Formula, Case, Theory, Remark, Infrared band strength per cell for out-of-plane polarisation [km/mol]
GaN(0001) with 0.75 ML OH and 0.25 ML H2O on the top-layer Ga atoms, "band of the Ga-O stretch of OH bonded to Ga (mixed with the torsion of OH bonded to Ga; 10 modes per cell), lateral cell size 1.0 nm²", PBEsol, not checked against measurements; the slab has an unscreened polarization field; another conformer than in r2SCAN+rVV10, 140